[r2SCAN] ScInGa2O6 (space group Cm, #8) (remark: doubtful: it includes the strain energy of another functional's geometry): mixing energy relative to InGaO3 and ScGaO3 in the C2/m structure = 4.694 meV per atom